compound & space group & theory & result \\
\hline
Na$_{3}$ErCl$_{6}$ & P2$_{1}$/c & r²SCAN+rVV10 & Δa/a (%) per 1% ΔV/V 0.44; percentage b-axis strain at 1% volumetric strain 0.19; percent change in lattice parameter c per 1% change in volume 0.43 \\
orthorhombic CaZrO3 & Pnma & r2SCAN meta-GGA & Δa/a (%) per 1% ΔV/V 0.28; percentage b-axis strain at 1% volumetric strain 0.36; percent change in lattice parameter c per 1% change in volume 0.35 \\
MgCd$_{2}$ZnTe$_{4}$ & I-4 & r²SCAN+rVV10 & Δa/a (%) per 1% ΔV/V 0.34; percent change in lattice parameter c per 1% change in volume 0.32 \\
Ba$_{3}$Al$_{5}$ & P6$_{3}$/mmc & r2SCAN meta-GGA & Δa/a (%) per 1% ΔV/V 0.37; percent change in lattice parameter c per 1% change in volume 0.25 \\
Cr$_{3}$C & Pnma & r2SCAN meta-GGA & Δa/a (%) per 1% ΔV/V 0.20; percentage b-axis strain at 1% volumetric strain 0.23; percent change in lattice parameter c per 1% change in volume 0.57 \\
ordered InSb$_{0.5}$P$_{0.5}$ & I-42d & r²SCAN+rVV10 & Δa/a (%) per 1% ΔV/V 0.33; percent change in lattice parameter c per 1% change in volume 0.33 \\
SrHfO$_{3}$ & Pnma & r2SCAN meta-GGA & Δa/a (%) per 1% ΔV/V 0.34; percentage b-axis strain at 1% volumetric strain 0.34; percent change in lattice parameter c per 1% change in volume 0.32 \\
CoRu7 & P-6m2 & r2SCAN meta-GGA & Δa/a (%) per 1% ΔV/V 0.35; percent change in lattice parameter c per 1% change in volume 0.29 \\
Mg2Mn(PO4)2 & P21/c & r²SCAN+U & Δa/a (%) per 1% ΔV/V 0.14; percentage b-axis strain at 1% volumetric strain 0.33; percent change in lattice parameter c per 1% change in volume 0.28 \\
Li$_{2}$SiF$_{6}$ & P321 & r2SCAN meta-GGA & Δa/a (%) per 1% ΔV/V 0.27; percent change in lattice parameter c per 1% change in volume 0.45 \\
MgAl$_{2}$S$_{4}$ & Pnma & r2SCAN meta-GGA & Δa/a (%) per 1% ΔV/V 0.42; percentage b-axis strain at 1% volumetric strain 0.35; percent change in lattice parameter c per 1% change in volume 0.23 \\
olivine-type Mg$_{2}$SiSe$_{4}$ & - & r2SCAN meta-GGA & Δa/a (%) per 1% ΔV/V 0.38; percentage b-axis strain at 1% volumetric strain 0.40; percent change in lattice parameter c per 1% change in volume 0.22 \\
Ca$_{2}$Al$_{2}$O$_{5}$ & Ima2 & r2SCAN meta-GGA & Δa/a (%) per 1% ΔV/V 0.30; percentage b-axis strain at 1% volumetric strain 0.33; percent change in lattice parameter c per 1% change in volume 0.37 \\
SrSi$_{6}$N$_{8}$ & Imm2 & r2SCAN meta-GGA & Δa/a (%) per 1% ΔV/V 0.40; percentage b-axis strain at 1% volumetric strain 0.31; percent change in lattice parameter c per 1% change in volume 0.29 \\
Cu2HgSiSe3S & Cm & r2SCAN meta-GGA & Δa/a (%) per 1% ΔV/V 0.33; percentage b-axis strain at 1% volumetric strain 0.29; percent change in lattice parameter c per 1% change in volume 0.35 \\
ordered Hg$_{0.5}$Cd$_{0.5}$S & P3m1 & r²SCAN+rVV10 & Δa/a (%) per 1% ΔV/V 0.34; percent change in lattice parameter c per 1% change in volume 0.32 \\